Simulation summary

the Mg2PtO4(101) surface [No. 74] was studied in r2SCAN+rVV10, where its surface energy equals 1.78 J/m2.